Simulation summary

compound & symmetry & case & functional & remark & total magnetic moment per cell [Bohr magnetons] & highest spin magnetic moment among all atomic sites [Bohr magnetons] \\
\hline
monoclinic Cu$_2$SiS$_3$ & Cm & Cl$_\text{S}$ (next to 3 Cu and 1 Si), 1 in every 18 substituted & DFT-PBEsol & - & 0.999 & 0.180 \\
monoclinic CaV$_2$O$_5$ & P2$_1$/m & Cd$_\text{V}$, 1 in every 8 substituted & DFT-PBEsol & doubtful: it relaxed to a cell whose proportions differ from the given one's by over 8% & 2.484 & 0.675 \\
monoclinic Cr$_7$Se$_8$ & C2/m & neutral O$_\text{i}$, supercell of 30 atoms & DFT-HSE06 & - & 7.007 & 3.541 \\
WO3 & Pbcn & Fe substituting for W, 1 in 8 & DFT-PBEsol & - & 4 & 1.780 \\
tetragonal Cs$_3$CoCl$_5$ & I4/mcm & Se$_\text{Cl}$ (next to 1 Co), 1 in every 20 substituted & WC & - & 13 & 2.537 \\
LaTaO4 & Cmc21 & Mo substituting for La, 1 in 4 & DFT-r2SCAN & - & 3 & 2.465 \\
Hf2ZrCr2N5 & R-3m & neutral Hf-on-Cr antisite, 40-atom cell & HISS & - & 19.77 & 2.766 \\
tetragonal MoGaO$_4$ & I4$_1$md & neutral Mo$_\text{Ga}$, supercell of 36 atoms & DFT-HSE06 & - & 9 & 1.325 \\